Simulation summary

We ran r2SCAN+rVV10 on amorphous Si58H42 at 1.776 g/cm³ (remark: a learned potential made the glass) and found that its harmonic cV at 100 K is 0.346 kJ/(kg K), its harmonic cV at 150 K is 0.533 kJ/(kg K), its harmonic cV at 200 K is 0.694 kJ/(kg K), its harmonic cV at 250 K is 0.822 kJ/(kg K), its harmonic cV at 300 K is 0.919 kJ/(kg K) and its harmonic cV at 400 K is 1.05 kJ/(kg K).

We ran r2SCAN+rVV10 on HfLaOx glass (Hf:La = 57:43) (remark: a learned potential made the glass) and found that its harmonic cV at 500 K is 0.334 kJ/(kg K) and its harmonic cV at 600 K is 0.343 kJ/(kg K).

We ran r2SCAN+rVV10 on amorphous Ga45In36Sn11Zn8 oxide (remark: a learned potential made the glass) and found that its harmonic cV at 500 K is 0.489 kJ/(kg K) and its harmonic cV at 600 K is 0.504 kJ/(kg K).

We ran r2SCAN+rVV10 on B-Si-Al-O-N glass (cation ratio B:Si:Al = 64:19:17, N/(N+O) = 0.05) (remark: a learned potential made the glass) and found that its harmonic cV at 500 K is 1.13 kJ/(kg K) and its harmonic cV at 600 K is 1.22 kJ/(kg K).

We ran r2SCAN+rVV10 on HfSiMgOx glass (Hf:Si:Mg = 57:24:19) (remark: a learned potential made the glass) and found that its harmonic cV at 100 K is 0.139 kJ/(kg K), its harmonic cV at 150 K is 0.212 kJ/(kg K), its harmonic cV at 200 K is 0.271 kJ/(kg K), its harmonic cV at 250 K is 0.316 kJ/(kg K), its harmonic cV at 300 K is 0.351 kJ/(kg K) and its harmonic cV at 400 K is 0.398 kJ/(kg K).

When Sb–S glass (21 at.% Sb and 79 at.% S) is calculated with r2SCAN+rVV10 (remark: a learned potential made the glass), the harmonic cV at 100 K is 0.281 kJ/(kg K), the harmonic cV at 150 K is 0.354 kJ/(kg K), the harmonic cV at 200 K is 0.397 kJ/(kg K), the harmonic cV at 250 K is 0.424 kJ/(kg K), the harmonic cV at 300 K is 0.442 kJ/(kg K) and the harmonic cV at 400 K is 0.461 kJ/(kg K).

When a-Hf-Ge-Te-O (cation ratio Hf:Ge:Te = 90:5:5) is calculated with r2SCAN+rVV10 (remark: a learned potential made the glass), the harmonic cV at 100 K is 0.118 kJ/(kg K), the harmonic cV at 150 K is 0.175 kJ/(kg K), the harmonic cV at 200 K is 0.220 kJ/(kg K), the harmonic cV at 250 K is 0.254 kJ/(kg K), the harmonic cV at 300 K is 0.279 kJ/(kg K) and the harmonic cV at 400 K is 0.311 kJ/(kg K).

When tin indium silicon oxide glass (In/(Sn+In+Si) = 0.14, Si/(Sn+In+Si) = 0.06) is calculated with r2SCAN+rVV10 (remark: a learned potential made the glass), the harmonic cV at 500 K is 0.451 kJ/(kg K) and the harmonic cV at 600 K is 0.467 kJ/(kg K).